Crystal & Space group & System & Functional & Calculated Kane energy of the transition across the least direct gap [eV] \\
\hline
Ca$_{3}$Al$_{2}$Si$_{3}$O$_{12}$ garnet & - & gap: HSE06, wavelength: 589, thickness: 500 & r²SCAN+rVV10 & 0.00 \\
hexagonal Al$_{3}$BC$_{3}$ & No. 194 & gap: HSE06, wavelength: 589, thickness: 500 & r2SCAN meta-GGA & 0.07 \\